Computed values

atomic H adsorbed on Rh(211) precovered with 2.2 acac per nm² (1.78 nm² cell, acac: acetylacetonate) was studied in r2SCAN+rVV10//rev-vdW-DF2 (remark: the same calculation in rev-vdW-DF2 missed its lab check on clean surfaces; the slab's lower magnetic state isn't used; the clean surface's cell may differ in width), where its shift in adsorption energy vs. the clean surface (positive if weaker) equals 0.16 eV.
Within PBEsol, disorder due to antisite defects in cubic CoSi (cobalt monosilicide) (space group P2_13, cubic) (degree of long-range order 0.75 on a scale from 0 (random) to 1 (ordered), ferromagnetic initial guess) is found to have a typical Co–Co NN distance of 2.55 Å, a typical shortest Co–Si distance for each Co atom of 2.25 Å and a typical Si–Si NN distance of 2.52 Å.
Within HSE06 on r2SCAN+rVV10 geometries, oxygen-deficient ferroelectric o-phase Hf0.5Zr0.5O2 (Pca2_1), uncompensated, O-site vacancy fraction 1.56% ((111) film, equibiaxial strain 0%, one SQS realization (Hf16Zr16O63), lowest unconstrained path found for polarization switching in 32 f.u.) (remark: not checked against measurements; a path that begins at a vacancy wasn't tried) is found to have an activation barrier for ferroelectric switching of 56.6 meV per formula unit.
Within r2SCAN, polar orthorhombic (Pca21) Hf0.5Zr0.5O2 with Sc on 12.5% of the cation sites and compensating vacancies on 3.12% of the O sites ((111) film at 0% biaxial strain, one quasi-random Hf14Zr14Sc4O62 cell, uniform polarization reversal through the tetragonal structure) (remark: not checked against measurements) is found to have an activation barrier for ferroelectric switching of 27.7 meV per formula unit, an energy of the polarization-reversed state with respect to the starting state, for a fixed dopant arrangement of 7.0 meV per formula unit and a ferroelectric polarization Ps along c, half of the total reversal 2P_s of 40.6 μC cm⁻².
Ag incorporated on the Ga sublattice (Ag_Ga) in GaSb (gallium antimonide) was studied in HSE06 (remark: an unsure finite-size correction; spin-orbit coupling matters here, and is left out; may be too deep; less sure for a partly filled d or f shell), where its acceptor level (0/−1) above Ev equals 0.19 eV, its acceptor level (0/−1) below Ec equals 0.69 eV, its double acceptor level (−1/−2) above Ev equals 0.43 eV and its double acceptor level (−1/−2) below Ec equals 0.45 eV.
A surface Cu atom (bonded to 8 Cu, and to Zn of the adsorbate; level with the adsorbate-free surface's top heavy atom; one of 4 alike) beside the adsorbed product of the step ZnEt2 → ZnEt* + Et* on bare Cu(100) (coverage 0.99 per nm²) was studied in r2SCAN+rVV10 (remark: the product may have lower forms), where its minimum Cu–Cu bond length equals 2.49 Å, its largest bonded Cu–Cu distance equals 2.52 Å and its substrate–adsorbate bond distance d(Cu–Zn) equals 2.51 Å.
Within ωB97M-V//r2SCAN+rVV10, the reaction MnH* + Cl* + H2(g) → MnH2* + HCl(g) at a top Mn atom (originally bonded to 5 Cl) on (10-14) surface of MnCl2 (surface unit cell of 1.58 nm²) (remark: not checked against measurements; a state may be metastable) is found to have a reaction energy of the ligand's uptake of 2.06 eV.
An O atom (bonded to 4 In; 3.93 Å from the defect) at an O vacancy holding one H (charge +1; as H on metal; the missing O was bonded to 3 In and 1 Zn; nearest metals Zn at 2.0 Å, In at 2.1 Å, In at 2.2 Å, In at 2.8 Å and In at 3.5 Å) in amorphous In-Zn mixed oxide with a molar In-to-Zn ratio of 2:1 was studied in HSE06 on r2SCAN geometries (remark: such values missed their lab check; a learned potential made the glass), where its ¹⁷O C_Q equals 0.57 MHz.
Within r2SCAN with HSE06 band edges, Au in an interstitial position (Au_i) in GaP (gallium phosphide) (remark: a lower state may be missing) is found to have a highest stable charge q of 1 e and a lowest stable charge state of -1 e.
A Zn atom (bonded to 4 O at 1.90 to 1.98 Å) in non-crystalline In–Ga–Zn oxide with [In]:[Ga]:[Zn] = 5:1:6 (pristine, quenched model 6) was studied in r2SCAN with semicore states (remark: such values missed their lab check; a learned potential made the glass), where its nuclear quadrupole coupling constant C_Q of ⁶⁷Zn equals 18.3 MHz.
An O atom (bonded to 1 In and 2 Zn; 3.06 Å from the defect) at interstitial H (charge -1; as H on metal; nearest metals Ga at 1.6 Å, Zn at 1.8 Å, In at 2.5 Å, Zn at 2.7 Å and Ga at 3.1 Å) in amorphous In-Ga-Zn oxide (In:Ga:Zn = 4:1:1) was studied in HSE06 on r2SCAN geometries (remark: such values missed their lab check; a learned potential made the glass; usually not the lowest form at this charge; includes a lasting rearrangement of the glass), where its ¹⁷O C_Q equals 5.30 MHz.
CH3CH2I on Ru(0001) with 3.1 Me-amd nm⁻² preadsorbed (1.59 nm² cell, Me-amd: N,N'-dimethylacetamidinate) was studied in optB88-vdW//rev-vdW-DF2 (remark: the same calculation in rev-vdW-DF2 missed its lab check on clean surfaces; the clean surface's cell may differ in width), where its shift in adsorption energy vs. the clean surface (positive if weaker) equals 0.77 eV.
Within PBEsol ΔSCF on r2SCAN+rVV10 geometries, a B atom (in BF2; bonded to 2 F, and to Ge of the surface) of reacted BF3 (split into BF2 (on Ge) and F (on Si)) on pristine Si0.5Ge0.5(100) with buckled dimers in a p(2×2) arrangement (coverage 0.82 × 10¹⁴ cm⁻²) (remark: its lab check passed, but had no case like this; one random arrangement of the alloy; other products may be lower; less sure, as electrons probably drifted into a level that the hole pulls down) is found to have an EB(B 1s) (adsorbate-free surface E_vac = 0, calibrated to one experimental line) of 197.51 eV.
Within HSE06 ΔSCF on r2SCAN+rVV10 geometries, an O atom (in C2H6AlO; bonded to C and Al; accepting an H bond from O) of the adsorbed product of the step O-AlMe2* + N2O → O-AlMe(OMe)* + N2 (earlier: AlMe3 monomer binds at O-H and loses Me as CH4) on low-cristobalite SiO2 (101) facet terminated by single silanols at 4.9/nm² (coverage 0.61 × 10¹⁴ cm⁻²) (remark: not checked against measurements; the product may have lower forms) is found to have an O 1s BE shift (reference: O attached to N in N2O vapor) of -4.53 eV.
Fe on Mg's site in MgZnSe2 (space group P-4m2) (an ordered alloy) was studied in r2SCAN+rVV10, where its unpaired electron number in the q = +1 state equals 5, its unpaired electron number in the q = 0 state equals 4, its unpaired electron number in the q = -1 state equals 3, its on-site magnetic moment of Fe in the +1 charge state, integrated over the PAW sphere equals 3.75 Bohr magnetons, its on-site magnetic moment of Fe in the 0 charge state, integrated over the PAW sphere equals 3.44 Bohr magnetons and its on-site magnetic moment of Fe in the -1 charge state, integrated over the PAW sphere equals 2.76 Bohr magnetons.
Within HSE06 on r2SCAN geometries, an O atom (bonded to 4 Ga; to 3 Ga without the defect; 3.36 Å from the defect) at interstitial H (charge -1; as a hydroxyl; nearest metals Zn at 2.2 Å, Ga at 2.6 Å, Ga at 2.7 Å, Ga at 2.8 Å and Ga at 2.9 Å) in amorphous Ga-Zn mixed oxide with a molar Ga-to-Zn ratio of 5:1 (remark: such values missed their lab check; a learned potential made the glass; metals trap two of the electrons; includes a lasting rearrangement of the glass) is found to have a ¹⁷O C_Q of -3.13 MHz.
one Fe adatom on a bare (001)-oriented surface of the tetragonal W2N polymorph with the β-Mo2N crystal structure (including reactions with the surface) was studied in r2SCAN+rVV10 (remark: this method missed its lab check; it reacts with the surface, and a lower structure may well be missing; the slab's magnetism may be an artefact; the surface is metastable, as it has a lower form), where its E_bind vs. free atom (> 0 if bound) equals 4.93 eV.
Within HISS, C_i near SiO2/4H-SiC on the polar (0001) and (0001̄) faces (model 3) (4.8 Å into the amorphous SiO2 from interface 1, the Si face, (0001), of 4H-SiC against SiO2, bonded to 1 O + 1 Si at charge +2, bonded to 1 O + 2 Si at charge -2, Fermi level at the VBM of 4H-SiC, against graphite) (remark: one site in one model; includes a wider rearrangement of the stack; not converged with the cell's size; its depth differs with its charge; not checked against measurements) is found to have a defect formation energy E_f for q = -2 of 12.82 eV.
trigonal Si3N4 (silicon nitride) (space group P31c, trigonal) (α-Si3N4-type, (0001)[11-20] shear, other stresses relaxed) was studied in RPBE (remark: the same calculation in r2SCAN missed its lab check; the indices depend on the axes' setting, which may be turned 180° about c from the usual one), where its ideal shear strength (ISS) taken as the first peak in true stress equals 40.6 GPa.
Within PBEsol on r2SCAN geometries, Be at a substitutional site (Be_Re) in hexagonal Re (rhenium) (space group P6_3/mmc, hexagonal) (remark: not checked against measurements) is found to have a dissolution energy of Be, referenced to bulk Be of 0.82 eV.
Sc incorporated on the Ge sublattice (Sc_Ge) in hexagonal germanium dioxide (atoms exchanged with reservoirs of the pure elements) was studied in HSE06 (remark: a hybrid suits this metal reservoir poorly; not checked against measurements), where its energy of defect formation with the Fermi level at the gap centre equals -2.43 eV, its ground-state defect charge for EF − EV = Eg/2 equals -1 e, its formation energy (charge +1, Fermi level at VBM) equals -3.01 eV and its formation energy (charge -1, Fermi level at VBM) equals 0.36 eV.
The nearest metal to an H on metal at an O vacancy holding two H (charge 0) in amorphous In-Zn oxide (In:Zn = 1:3) was studied in LAK on r2SCAN geometries (remark: such values missed their lab check; a learned potential made the glass; some sites include a lasting rearrangement of the glass), where its site-averaged magnitude of the ⁶⁷Zn NMR quadrupolar coupling C_Q (11 such Zn sites) equals 18.1 MHz, its smallest magnitude of C_Q = e²qQ/h for ⁶⁷Zn among 11 sites where the species is Zn equals 8.4 MHz, its largest absolute ⁶⁷Zn quadrupole coupling constant C_Q among 11 sites occupied by Zn equals 31.0 MHz and its spread (1 s.d.) in the absolute value of the nuclear quadrupole coupling constant C_Q of ⁶⁷Zn among 11 sites where the atom is zinc equals 5.8 MHz.
The reaction Si-Si + H2S → Si-SH + H-Si of one molecule with one Si-Si bond in a-SiC:H with 42 at.% H (modeled as Si40C44H60) (one representative bond, r = 2.39 Å, attacked atom Si (neighbors H ×1, C ×2, Si ×1), leaving atom Si (neighbors C ×2, Si ×2, angles to the bond 95°/115°/130°)) was studied in PBE0-D3(BJ) on r2SCAN+rVV10 geometries (remark: the glass is a bond-switching model), where its computed electronic gap of the cell at k = 0 before the gas molecule enters equals 4.35 eV, its computed supercell band gap at Γ with the unreacted molecule nearby equals 4.38 eV, its computed electronic gap of the cell at k = 0 in the transition state (TS) equals 3.95 eV and its computed zone-center band gap of the reacted supercell equals 4.53 eV.
The reaction GeH3C4H9(g) → GeH2C4H9* + H* (dissociative adsorption) at neighbouring atoms of two dimers in one row (bare Ge and bare Ge) on clean germanium (001) surface with a 2×1 reconstruction (surface cell area 2.56 nm²) was studied in r2SCAN+rVV10 (remark: a state with two lone dangling bonds may have a lower, spin-polarized form), where its change in the product's energy relative to the separated reactants on including ZPE equals 0.00 eV.
AlH3(N(CH3)3)(a) → AlH2(N(CH3)3)(a) + H(a) over Mo (110) at a F precoverage of 10.7 per nm² (1.12 nm² surface supercell) was studied in harmonic transition-state theory on RPBE//rev-vdW-DF2 (remark: the layer rearranges into a higher form than its reference, and a lower one may exist; an adsorbed state may be short-lived; it may split as it lands; the layer has a lower arrangement that the search missed; may be too fast, as any rise to the separated fragments isn't counted), where its log10 of the rate constant of the forward reaction in s⁻¹ at 200 °C equals 11.8, its log10 of the rate constant of the forward reaction in s⁻¹ at 300 °C equals 12.0 and its log10 of the rate constant of the forward reaction in s⁻¹ at 400 °C equals 12.2.
Within PBEsol, the 8-formula-unit perovskite BaTiO3 cell containing 2 In in place of Ti and 1 vacant O site (most favorable arrangement found, cell and ions relaxed, space group P1, referred to pseudo-cubic axes a ≤ b ≤ c) (remark: not checked against measurements; the cell is polar, so this may be a frozen ferroelectric's response; includes local shifts around the defects) is found to have a polarization P from ionic displacements and formal charges of 14.5 μC cm⁻².
The Sn–vacancy complex (Sn_In–V_In) in c-indium oxide (In sites: CN = 6 to O, d_avg = 2.18 Å, and CN = 6 to O, d_avg = 2.19 Å, M = 1 μB (q = -1), 0 μB (q = -2), metastable at q = -2) was studied in HSE06 (remark: one charge is never the lowest (negative U); such energies were too low in their lab check), where its vertical optical transition energy for electron ionization at q = -2 equals 1.87 eV.
The N–vacancy complex (N_As–V_Ga) in GaAs (gallium arsenide) (ground-state structure at each charge state q) was studied in r2SCAN (remark: the spin is unsure), where its double acceptor level (−1/−2) above Ev equals 0.30 eV, its pressure derivative of the (-1/-2) level position above the valence-band maximum equals -4 meV/GPa and its shift per unit pressure of the (-1/-2) trap depth measured from the conduction band edge, EC − ET equals 115 meV/GPa.
Within optB88-vdW//rev-vdW-DF2, the dissociation of adsorbed PtO(CH2CHCH2) into adsorbed Pt(CH2CHCH2) and O on Pt(111) (remark: the same calculation in rev-vdW-DF2 missed its lab check) is found to have an activation energy (Ea) relative to the adsorbed reactant state of 0.02 eV.
Within TASK, an As vacancy near the interface of Al2O3 on an As-terminated In0.5Ga0.5As(001) surface (3.8 Å deep in In0.5Ga0.5As, measured from interface 1 (upper As-terminated (001) face of In0.5Ga0.5As against Al2O3), 2 Ga + 2 In neighbours) (remark: one site in one model; a metastable level in HSE06; includes a wider rearrangement of the stack; the same calculation in HSE06 missed its lab check) is found to have a Fermi level position above the In0.5Ga0.5As VBM where the stable charge state changes between +1 and 0 of 0.41 eV.
The Zn–Cu complex (Zn_Al–Cu_i) in α-alumina (space group R-3c, rhombohedral) (charge 0, atom: Cu with 6 O at 2.00 to 2.14 Å and 2 Al at 2.17 to 2.31 Å, part of the defect) was studied in r2SCAN ΔSCF (remark: such values missed their lab check, which had only other elements), where its Cu 2p core-level shift with respect to Cu_Al in the -2 charge state equals 2.44 eV, its initial-state contribution to the Cu 2p core-level shift relative to substitutional Cu on the Al site in charge state -2 equals 2.42 eV and its final-state contribution to the Cu 2p core-level shift relative to Cu on the Al site in charge state -2 equals 0.02 eV.
Ti_W in freestanding 1L WSe2 (2H phase, biaxial strain ε = +2%) was studied in HSE06 (remark: a charge is only barely stable), where its charge state with the lowest formation energy at midgap EF equals -1 e, its highest accessible stable charge state q equals 0.00 e and its most negative stable charge state equals -2 e.